Within DD-RSH-CAM, trigonal Sr2H3Br (space group P-3m1) (on the lattice of Ba2H3Br) is found to have a calculated lowest direct bandgap of 3.834 eV.

Within r2SCAN, orthorhombic Hf-Rh-Pd-Cu compound HfRhPdCu (space group Pmmm) is found to have a cell volume per atom of 14.8 Å^3/atom.

ScIn2N3 (space group Imm2) was studied in vdW-DF, where its calculated lowest direct bandgap equals 1.410 eV.

Within PBEsol, monoclinic Pt-Cd-Ag compound Pt6CdAg3 (space group Pm) (+1.5% biaxial strain in the (010) plane) is found to have a density of states within about 0.2 eV of the Fermi energy of 0.639 states/eV per atom and a half-trace of the in-plane stress tensor (compression negative) of 5.047 GPa.

rhombohedral ordered In0.5Ga0.5P0.5As0.5 (space group R3m) (-1.5% biaxial strain in the (0001) plane) was studied in MS-B86bl, where its cell volume per atom equals 24.2 Å^3/atom.

Within HSE06, L12 Ni3Sn (+1.6% uniaxial strain along [001]) is found to have a density of states within about 0.2 eV of the Fermi energy of 0.397 states/eV per atom, a mean carrier speed at the Fermi energy of 2.394 10⁵ m/s, a total energy per atom referenced to zero strain of 1.722 meV atom⁻¹ and a uniaxial stress (tension positive) of 2.702 GPa.

Within r2SCAN, L11 PdAg (space group R-3m) is found to have a cell volume per atom of 15.9 Å^3/atom.

hexagonal lanthanum nickel copper germanide (La2NiCuGe2) (space group P-6m2) was studied in PBEsol, where its cell volume per atom equals 21.0 Å^3/atom.

orthorhombic YTeBr (space group Pmmn) (+1% biaxial strain in the (001) plane) was studied in HSE06+D3, where its unit cell dimension a equals 4.264 angstrom, its lattice constant b equals 6.139 angstrom, its cell parameter along the c axis equals 8.227 angstrom, its theoretical density equals 4.571 g/cc, its mean nearest-neighbor separation equals 2.901 angstrom and its smallest first-neighbour distance of yttrium equals 2.814 angstrom.

Within LDA, rhombohedral magnesium gallium oxide (Mg3Ga2O6) (space group R3m) (remark: doubtful) is found to have a hole effective mass (harmonic mean over directions) of 2.479 m0.

rhombohedral sodium bismuth hafnium oxide (NaBiHf2O6) (space group R3) was studied in LDA, where its hole effective mass (harmonic mean over directions) equals 2.627 m0.

Within LAK, trigonal ordered Mg0.375Zn0.625S0.625Se0.375 (space group P3m1) (remark: doubtful: it includes the strain energy of another functional's geometry) is found to have a formation energy from the elements of -1.24 eV per atom.

Within GAM, cubic RhPSe (space group P2_13) is found to have a cell volume per atom of 17.0 Å^3/atom.

Within PET-OMat-S (machine-learned potential), rhombohedral scandium indium sulfide (Sc2InS) (space group R-3m) is found to have a B0 of 72 GPa.

trigonal BaInSiH (space group P3m1) was studied in vdW-DF-C09, where its cell volume per atom equals 22.8 Å^3/atom.

Within HSE06+D3, InGaSe2 (space group P3m1) (at 1.5 GPa) is found to have a calculated band gap of 1.27 eV.